Computed values

We ran rigid-ion Morse (force field) on Ge1 O4 Sr2 (Ama2) and found that its energy relative to the P21/c phase is 68.33 meV atom⁻¹.
We ran r2SCAN meta-GGA on ordered Cd0.8Hg0.2S0.6Se0.4 (Imm2) and found that its m_h* (harmonic average over directions) is 0.254 m₀.
We ran DFT-LDA on Al1 Co2 Ta1 (Fm-3m) (-2.25% equibiaxial strain in (001)) (remark: doubtful) and found that its lowest optical-branch frequency at the BZ center (negative for an imaginary mode) is 149.6 1/cm.
We ran r2SCAN meta-GGA on Ba2 F1 N1 (R-3m) and found that its volume per atom is 23 Å³ per atom.